Calculated properties

formula	symmetry	system	method	remark	result
monoclinic HfO2(010) sandwiched between Mo(110) electrodes with 5.6 additional O atoms/nm²	-	Y on Hf's site (3.0 Å into the monoclinic HfO2(010) from the electrode's outer plane; nearest its centre are Y at 0.0 Å, O at 2.2 Å and O at 2.2 Å) in a stack	PBEsol on r2SCAN geometries	atoms' shifts narrowly missed their lab check; one small model of the interface; atoms move off their sites	initial-state contribution to the defect-induced Hf 4f binding-energy shift ΔE_B of an individual atom 3.5 Å from the defect center (algebraically largest of 3 distinct shifts at that distance) 0.04 eV; O 1s ΔBE due to the defect (initial state, single atom, r = 3.5 Å from the defect centre) -0.12 eV; Mo 3d ΔBE due to the defect (initial state, single atom, r = 3.6 Å from the defect centre) -0.20 eV
monoclinic Ga2O3	-	magnesium substitutional on gallium paired with a tin substitutional on gallium, charge +1, spin 1/2, on the Ga site with 6 O at a mean 2.00 Å and the Ga site with 6 O at a mean 2.00 Å, about C1 symmetry, nucleus: Mg with 6 O at 1.98 to 2.12 Å, part of the defect, 2.12 Å from the atom with the most spin	DD-PBE0 on HSE06 geometries	-	²⁵Mg quadrupolar coupling constant C_Q 7.81 MHz; net unpaired spin inside the atomic Voronoi polyhedron -0.003 electrons
single Co adatom on α-cristobalite SiO2(101) with 4.9 Si-H per nm²	-	not reacted with the substrate	HSE06+D3(BJ)//r2SCAN+rVV10	the same calculation in r2SCAN+rVV10 missed its lab check; rests on an intact structure that is metastable against reacting with the surface	binding energy relative to the free atom (positive = bound) 0.06 eV
short-circuited TiN(111)/Hf0.5Zr0.5O2(001)/TiN(111) capacitor with a polar Pca2_1 film and Ti-terminated electrodes	-	8 cation planes thick, ordered alloy, rock-salt TiN strained to fit the film, abrupt single-domain model, polarization counted from cubic fluorite, with W in place of all the outermost cations and 1 O added for each outermost cation at its top interface, at the top electrode	PBEsol on r2SCAN+rVV10 geometries	the same calculation in r2SCAN+rVV10 missed its lab check; sensitive to spin; includes any change in the interface's bonding	ferroelectric modulation of the electron barrier height (polarisation away from minus towards the electrode) -0.09 eV
Si2CN4	Aea2	bismuth substitutional on silicon	HSE06	this method missed its lab check on levels	zero-phonon transition energy for electron capture by the q = 0 defect 4.42 eV; E_rel (e⁻ capture at q = 0) 0.69 eV; average phonon energy ⟨ħω⟩ for electron trapping at a defect of charge 0 95 meV; configuration-coordinate crossing-point barrier for electron capture by the 0 charge state 5.05 eV; PL band maximum ħω_max for radiative capture of a CBM electron in charge state 0 3.73 eV; full width at half maximum of the emission band at room temperature for electron capture at charge 0 0.62 eV
gaseous Nb(SH)4	-	name: tetrakis(sulfanyl)niobium	binary-encounter-Bethe (BEB) theory on Hartree-Fock orbitals with an ωB97M-V threshold	not checked against measurements	total electron impact ionisation cross-section at 8 eV 0.0102 Å²; total electron impact ionisation cross-section at 10 eV 0.231 Å²
CoSi2	Fm-3m	free-standing 1.13 nm thick (110) film, thickness: 6 atomic layers, top-side adsorbate: ordered N at 5 atoms/nm², temperature: 300 K, transport direction: [1-10], partitioning: atomic-sphere projection	r²SCAN	the adsorbed layer is unstable against desorbing as molecules	G_layer/G_total (ballistic, layer 6 from the top, Co/Si) 21.7 %
bilayer of MoSiGeN4 (N-Si-N-Mo-N-Ge-N from the bottom) on MoSi2N4 in AbBcBbA CaAbAaC stacking	-	sites labeled bottom to top, uppercase for anions and lowercase for cations, strained to the same lattice parameter	optB86b-vdW	not checked against measurements	energy relative to AbBcBbA BcCaCcB stacking 0.03 meV per unit cell; interlayer spacing d (between the facing atomic planes) 2.983 Å; dipole potential step (upper vacuum relative to lower vacuum) -721.0 mV; frequency of the shearing vibration between rigid layers 17.4 1/cm; interlayer breathing mode of rigid layers 31.5 1/cm
ordered Hf0.5Zr0.5O2	Pc	tungsten substitutional on hafnium paired with an oxygen interstitial, polar orthorhombic phase, Hf and Zr in alternate (001) planes, charge -2, spin 1, about C1 symmetry, nucleus: W with 7 O at 1.98 to 2.28 Å, part of the defect and with the most spin	DD-PBE0 on HSE06 geometries	transition-metal guests' couplings missed their lab check; the orbital term is left out, and may be large; the isotropic part lacks core polarization	axial hyperfine parameter b for ¹⁸³W (with A∥ = a + 2b) 9.26 MHz
a-In–Ga–Zn–O with cation ratio In:Ga:Zn = 2:3:1	-	O atom (neighbours Ga at 1.83 Å (which has 4 O), Ga at 1.94 Å (5 O), Zn at 2.25 Å (5 O), In at 2.38 Å (6 O); 2.39 Å from the defect) at an O vacancy (charge +2; the missing O was bonded to 2 Ga and 1 Zn; nearest metals Zn at 1.6 Å, Ga at 2.4 Å, Ga at 2.7 Å, Zn at 3.5 Å and Ga at 3.5 Å), spectrum broadened by 1 eV, photon energies calibrated using the experimental ZnO peak	LAK with a full core hole on r2SCAN geometries	such values missed their lab check; a learned potential made the glass	onset energy of the oxygen K-edge NEXAFS spectrum at the 0.25 Mb level 532.15 eV; O K-edge absorption centroid position in the 528–548 eV window 538.57 eV; O K-edge XAS peak position (1st of 3 peaks) 534.4 eV; O K-edge NEXAFS peak energy (2nd peak out of 3) 537.4 eV; O K-edge absorption peak energy (3rd of 3 peaks) 544.1 eV
pristine anatase TiO2(001)	-	etch step *Ti + *OH + HBr(g) → *Ti-Br + H2O(g) (HBr turning OH into H2O; once the site has reacted with 1 HBr), lateral cell area of 1.28 nm²	r2SCAN+rVV10	the surface is metastable, as it has a lower form	r(Ti-Br) in the product, atoms meant to bond 4.59 Å
a-In–Ga–Zn–O with cation ratio In:Ga:Zn = 1:3:6	-	O atom (bonded to 1 In, 1 Ga and 2 Zn; 2.98 Å from the defect) at an O vacancy with one H 2.5 Å away (charge -1; as H on metal; the missing O was bonded to 1 Ga and 2 Zn; the metals nearest to the vacant site are Zn at 1.3 Å, Ga at 1.7 Å, Ga at 2.8 Å, Zn at 2.9 Å and Zn at 3.4 Å)	r²SCAN	such values missed their lab check; a learned potential made the glass; metals trap two of the electrons, and in HSE06 such forms are almost never as stable as charge +1	oxygen-17 quadrupolar coupling C_Q 1.71 MHz; electric field gradient asymmetry parameter 0.78
monoclinic ZrO2	P21/c	fluorine substitutional on oxygen paired with a niobium substitutional on zirconium, charge 0, spin 1, on the O site with 3 Zr at a mean 2.09 Å, about C1 symmetry, nucleus: Nb with 6 O at 2.09 to 2.28 Å and 1 F at 2.22 Å, part of the defect and with the most spin	PBEsol on HSE06 geometries	not checked against measurements	⁹³Nb NQCC -43.4 MHz
reaction of Cu(iPr-amd) with O in the gas phase to form Cu(CH3CH(CH3)NC(CH2)NCH(CH3)CH3) + OH	-	iPr-amd: N,N'-diisopropylacetamidinate	ωB97X-D3(BJ)	-	Δ_rS(298 K, 1 bar) 23.1 J/(mol K); ZPE contribution to the enthalpy of reaction -14.2 kJ/mol
O migration (inward) at NiAl(100) (Al termination)	-	adsorbed oxygen at 10.6 atoms per nm² (7 per cell), only the most loosely bound atom below the surface, moving from its most favorable site at most 2.15 Å deep to the most favorable one between 2.15 and 4.3 Å deep	RPBE on rescaled rev-vdW-DF2 geometries	not checked against measurements; the layer reconstructs the surface, and other reconstructions may be lower; a whole plane shifted sideways, so it may depend on the slab's size; metastable, as a structure with a displaced host atom lies lower; the saddle leads to a state with a displaced host atom; not the effective barrier, as the route passes a lower minimum that would trap the atom	energy of the saddle point relative to the starting site, without zero-point energy 1.58 eV
wurtzite Al0.67Sc0.33N (0001) film sandwiched between short-circuited IrO2-terminated SrIrO3(001) electrodes	-	8 cation planes thick, ordered alloy with zigzag chains of the rarer cation, cubic perovskite SrIrO3 strained to fit the film, single domain, polarity named as it started, planes counted from the interface that the polarization points away from	r2SCAN+rVV10	not checked against measurements; the electrode is strained by up to 5.1%; the film didn't stay uniform, so its phase and any polarization are only the starting ones; an electrode reconstructed; an interface reacted	out-of-plane polar displacement of cations relative to anions in cation layer 7 0.46 Å; out-of-plane polar displacement of cations relative to anions in cation layer 8 0.49 Å
cyclo-CCCH2CH2CCHCH2CH adsorption structure on Ir(100)	-	-	rev-vdW-DF2	-	shortest C–Ir bond length between adsorbate and surface 2.09 Å; longest C–C bond in the adsorbed species 1.59 Å
amorphous InGaZnO4 bearing 6.9 OH groups per square nanometer	-	Cl atom (in AlCl; bonded to Al; accepting an H bond from O) of the adsorbed product of the step O-H* + O-AlCl2* → (O)2AlCl* + HCl (earlier: AlCl3 monomer binds at O-H and loses Cl as HCl), surface coverage 0.86 nm⁻²	HSE06 ΔSCF on r2SCAN+rVV10 geometries	its lab check passed, but had no case like this; one small patch, and a learned potential made the glass; the surface is metastable, as it has a lower form; the product may have lower forms	Cl 2p3/2 BE (vs. E_vac of the adsorbate-free surface, one-point calibration to experiment) 203.36 eV
gas-phase protolysis PtH(CH3)(cod) + H2 → PtH2(cod) + CH4	-	cod: 1,5-cyclooctadiene	ωB97X-D3(BJ)	-	S(TS) − ΣS(isolated starting reactants) at 298 K and 1 bar for step 1 of 2 on the singlet path -130.2 J/(mol K); ZPE contribution to ΔH‡ referenced to infinitely separated reactants (singlet channel, step 1 of 2) 13.9 kJ/mol
gaseous Sb(CF3)3	-	name: tris(trifluoromethyl)antimony	binary-encounter-Bethe (BEB) theory on G0W0 levels//ωB97X-D3(BJ)	this method missed its lab check	peak total electron-impact ionisation cross-section 18.3 Å²
aqueous conversion of [Zr(OH)4(H2O)2] and C3H7NO3 into [Zr(C3H6NO3)(OH)3(H2O)] with elimination of 2 H2O	-	ligand, in any protonation state: L-serinate	r2SCAN-D4/SMD//B3LYP-D4 with no outer waters	not checked against measurements, and ωB97M-V/SMD's mean absolute error on binding constants is 9.3 log units	log K at 25 °C 5.6
wurtzite AlN with Sr on 25% of the cation sites and Zr on 25% of the cation sites	-	stress-free, one quasi-random Al24Sr12Zr12N48 cell, uniform polarization reversal through the layered hexagonal structure	r2SCAN+rVV10	not checked against measurements	polarisation switching barrier 191.0 meV per formula unit; energy of the polarization-reversed state with respect to the starting state, for a fixed dopant arrangement 0.1 meV per formula unit; P_sp (half the switching charge along c) 95.1 μC cm⁻²
free-standing Hf0.5Zr0.5O2 slab (parent phase: tetragonal P42/nmc, orientation: (101), cation layers: 6)	-	indexed on a 3.6 × 3.6 × 5.2 Å cell, Hf and Zr in alternate planes, with 2 H2O taken up on each face, doped with 1 Ti for Hf per 45 Å² cell, dopants in the outermost cation layer at the face with the higher vacuum level before doping	r2SCAN on r2SCAN+rVV10 geometries	not checked against measurements	dissolution energy of rutile TiO2 with displaced host cations forming monoclinic HfO2 -0.036 eV per Ti
individual tungsten atom adsorbed on the (111) surface of silver under an equibiaxial compressive strain of 1.5%	-	-	RPBE	not checked against measurements	E_a for hopping along the fast-diffusion direction 0.024 eV
a-In–Ga–Zn–O with cation ratio In:Ga:Zn = 2:1:3	-	O atom (bonded to 2 In and 1 Zn; 3.49 Å from the defect) at an O vacancy holding one H (charge +1; as H on metal; the missing O was bonded to 3 In; nearest metals In at 2.1 Å, In at 2.2 Å, In at 2.6 Å, Ga at 2.7 Å and Ga at 3.2 Å)	LAK on r2SCAN geometries	such values missed their lab check; a learned potential made the glass	oxygen-17 quadrupolar coupling C_Q 4.77 MHz
lone Bi adatom at a step of Pt(100) whose edge runs along a close-packed row	-	-	RPBE	the same calculation in r2SCAN+rVV10 missed its lab check on metal adatoms	E_ads(step foot) relative to the gas-phase atom (negative = exothermic) -4.360 eV
reaction SiH2Cl2* → SiH2Cl* + Cl* on Si-terminated C54-TiSi2(111) precovered with 3.9 (Cp) per nm²	-	simulation cell of 1.82 nm² in the surface plane	RPBE//rev-vdW-DF2	the layer has a lower arrangement that the search missed; the barrier may be too high, as the path starts above the reactants' lowest state; only an estimate, as no saddle converged; further bonds break past the saddle	transition-state level on the energy profile, with the gas-phase reactant as zero 1.64 eV
pyrrole adsorbed on bare monoclinic HfO2(-111)	-	adsorbed as the whole molecule, 0.76 per square nanometre	r2SCAN+rVV10	-	slab deformation energy 0.30 eV; ΔE_def of the adsorbate 0.11 eV; interaction energy of adsorbate and substrate frozen in their adsorbed geometries -1.75 eV; nonlocal correlation contribution to the adsorption energy (dispersion) -0.45 eV
clean W(110)	-	B atom (in BH2; bonded to 2 H, and to 4 W of the surface) of the adsorbed product of the step BH3 → BH2* + H*, surface coverage 0.88 nm⁻²	r2SCAN ΔSCF on r2SCAN+rVV10 geometries	its lab check passed, but had no case like this; the product may have lower forms	B 1s BE (vs. E_F, one-point calibration to experiment) 188.21 eV
bilayer of ZrSSe (S-Zr-Se from the bottom) on GaSe midway between AbbA BaC and AbbA CbA stacking	-	sites labeled bottom to top, uppercase for anions and lowercase for cations, strained to the same lattice parameter	r2SCAN+rVV10	not checked against measurements	relative energy ΔE referenced to AbbA BaC stacking 7.84 meV per unit cell; interlayer spacing d (between the facing atomic planes) 3.268 Å; dipole potential step (upper vacuum relative to lower vacuum) -127.8 mV
SiH3N(CH2)(CH3) + NH3 abstraction channel of the gas-phase SiH3N(CH3)2 + NH2 reaction	-	-	r2SCAN-D4//ωB97X-D3(BJ)	the same calculation in ωB97M-V missed its lab check on activation energies	ΔH‡(298 K) relative to separated reactants on the doublet surface -11.0 kJ/mol
wurtzite GaN	-	calcium substitutional on gallium paired with an indium substitutional on gallium, charge +1, spin 1, about Cs symmetry, nucleus: Ga with 4 N at 1.93 to 1.95 Å, 4.67 Å from the atom with the most spin, mean of 2 alike	r2SCAN on HSE06 geometries	the isotropic part lacks core polarization; in a test radical the isotropic part was over 25% off the all-electron value	⁶⁹Ga isotropic hyperfine coupling -8.94 MHz; Ga-69 dipolar hyperfine constant A_dip (A∥ = A_iso + 2A_dip) 1.31 MHz